Calculated properties

At the DFT-r2SCAN level, CrOsHgZn in P4mm (at 8 GPa) shows a net magnetic moment of 0.8 μB per atom.
According to DFT-r2SCAN, Fe6GaSb in P-6m2, No. 187 (FM ordering) has a net magnetic moment of 1.9 μB per atom.
According to DFT (LDA), Rh2Cu in I4/mcm, No. 140 has a net magnetic moment of 0.0 μB per atom.
At the DFT-r2SCAN level, Y2MnFePb2 in P-4m2 shows a net magnetic moment of 1.1 μB per atom.
According to DFT-PBEsol, CrMnPGe in P3m1 (remark: not the ground state) has a net magnetic moment of 0.4 μB per atom.
At the revPBE level, CoCu2 in I4/mmm, No. 139 shows a net magnetic moment of 0.5 μB per atom.
At the DFT-r2SCAN level, ZrMoMnOs in I-4m2, No. 119 shows a net magnetic moment of 0.0 μB per atom.
According to DFT-PBE, LiErTa in P6_3/mmc, No. 194 has a net magnetic moment of 0.8 μB per atom.